First-principles data

According to rVV10, HfSiP<sub>2</sub> (Pm, no. 6) has a density of states within about 0.2 eV of the Fermi level of 0.043 states/eV per atom.
At the r2SCAN level, SrZn<sub>3</sub> (R-3m, no. 166) shows a density of states within about 0.2 eV of the Fermi level of 0.445 states/eV per atom, a mean Fermi velocity of 7.104 10⁵ m/s, a Drude plasma energy (mean over directions) of 5.956 eV, a Drude plasma energy (in the basal plane) of 6.862 eV, a Drude plasma energy (along c) of 3.501 eV and a resistivity times mean free path, ρλ (mean over directions) of 12.60 10⁻¹⁶ Ω m².
According to WC, BaAuZnIn (R3m, no. 160) has a density of states within about 0.2 eV of the Fermi level of 0.767 states/eV per atom and a mean Fermi velocity of 3.877 10⁵ m/s.
According to PBEsol, Hf<sub>4</sub>C<sub>2</sub>SiSn (P-6m2, no. 187) has a density of states within about 0.2 eV of the Fermi level of 0.304 states/eV per atom, a shear modulus (Hill average) of 103.6 GPa, a Young's modulus (Hill average) of 255.7 GPa, an elastic constant C11 of 282.4 GPa, an elastic constant C12 of 77.33 GPa and an elastic constant C13 of 110.3 GPa.
According to AM05, MnCo<sub>2</sub>Al (Fm-3m, no. 225) has a density of states within about 0.2 eV of the Fermi level of 0.546 states/eV per atom, a mean Fermi velocity of 1.567 10⁵ m/s, a spin polarisation near the Fermi level of 80.84 % and a largest spin moment on one atom of 2.599 μB.
According to PBEsol, ZrZn<sub>2</sub>Si (P4/mmm, no. 123) has a density of states within about 0.2 eV of the Fermi level of 0.271 states/eV per atom, a mean Fermi velocity of 7.899 10⁵ m/s, a shear modulus (Hill average) of 73.71 GPa, a Young's modulus (Hill average) of 184.2 GPa, an elastic constant C11 of 224.7 GPa and an elastic constant C12 of 83.67 GPa.
At the optPBE-vdW level, TaSi<sub>2</sub> (Fddd, no. 70) (sheared by +2.25% between the [100] and [001] axes) shows a density of states within about 0.2 eV of the Fermi level of 0.257 states/eV per atom, an energy relative to the unstrained cell of 3.173 meV/atom and a shear stress of 2.966 GPa.
According to HSE06, Nb<sub>4</sub>TaC<sub>2</sub>N<sub>3</sub> (P-6m2, no. 187) has a density of states within about 0.2 eV of the Fermi level of 0.328 states/eV per atom.
At the HSE06 level, NbS (P-6m2, no. 187) shows a density of states within about 0.2 eV of the Fermi level of 0.513 states/eV per atom and a mean Fermi velocity of 6.783 10⁵ m/s.
At the optB88-vdW level, Hf<sub>2</sub>Zr<sub>2</sub>CN (Cmmm, no. 65) shows a density of states within about 0.2 eV of the Fermi level of 0.553 states/eV per atom.
According to r²SCAN+SOC, LaEr2Ga (P4/mmm) (remark: doubtful) has a density of states within about 0.2 eV of the Fermi level of 1.899 states/eV per atom.
At the r2SCAN level, MnFe2Co (R-3m) shows a density of states within about 0.2 eV of the Fermi level of 0.683 states/eV per atom, a mean Fermi velocity of 3.673 10⁵ m/s, a spin polarisation near the Fermi level of -52.83 % and a largest spin moment on one atom of 3.462 μB.
According to TPSS, TaNi<sub>2</sub>Si<sub>2</sub> (I4/mmm, no. 139) has a density of states within about 0.2 eV of the Fermi level of 0.475 states/eV per atom.
At the LDA level, MgZrZn (P4/nmm) shows a density of states within about 0.2 eV of the Fermi level of 0.581 states/eV per atom.
At the OFR2 level, In<sub>4</sub>SnSb (P4mm, no. 99) shows a density of states within about 0.2 eV of the Fermi level of 0.469 states/eV per atom.
At the r2SCAN level, La<sub>2</sub>Ir<sub>2</sub>Ag (Immm, no. 71) (cell parameters taken from La<sub>2</sub>Ir<sub>2</sub>Cu) shows a density of states within about 0.2 eV of the Fermi level of 0.639 states/eV per atom, a Drude plasma energy (mean over directions) of 4.085 eV and a resistivity times mean free path, ρλ (mean over directions) of 14.90 10⁻¹⁶ Ω m².
At the MS-PBEl level, YRu<sub>2</sub>P<sub>2</sub> (I4/mmm, no. 139) shows a density of states within about 0.2 eV of the Fermi level of 0.357 states/eV per atom.
According to rVV10, Ge<sub>2</sub>SSe<sub>2</sub>Te (P3m1, no. 156) (cell parameters taken from Pt<sub>2</sub>SSe<sub>2</sub>Te) has a density of states within about 0.2 eV of the Fermi level of 0.660 states/eV per atom.
At the LDA level, Sc<sub>2</sub>HfAg (P4/mmm, no. 123) (remark: doubtful) shows a density of states within about 0.2 eV of the Fermi level of 1.102 states/eV per atom and a mean Fermi velocity of 2.652 10⁵ m/s.
According to HSE06, rock-salt ScSe ((001) in-plane biaxial strain of -1%) has a density of states within about 0.2 eV of the Fermi level of 0.469 states/eV per atom, a mean Fermi velocity of 8.461 10⁵ m/s, an energy relative to the unstrained cell of 3.073 meV/atom and a mean in-plane stress, positive in tension of -2.534 GPa.
At the AM05 level, RuCoGaGe (F-43m, no. 216) shows a density of states within about 0.2 eV of the Fermi level of 0.464 states/eV per atom, a mean Fermi velocity of 3.097 10⁵ m/s, a Drude plasma energy (mean over directions) of 4.359 eV and a resistivity times mean free path, ρλ (mean over directions) of 16.79 10⁻¹⁶ Ω m².
At the MS0 level, ZnGe (P-1, no. 2) (cell parameters taken from AlGe) shows a density of states within about 0.2 eV of the Fermi level of 0.486 states/eV per atom and a mean Fermi velocity of 7.180 10⁵ m/s.
At the r2SCAN level, HfNbC2 (Pmmn) shows a density of states within about 0.2 eV of the Fermi level of 0.292 states/eV per atom.
At the r2SCAN level, Sc<sub>2</sub>Ni<sub>4</sub>BCSi<sub>2</sub> (Amm2, no. 38) shows a density of states within about 0.2 eV of the Fermi level of 0.641 states/eV per atom.